First-principles data

compound  space group  theory  calculated E$_g$ [eV]
SnBiSe3  R-3  r2SCANh  0.8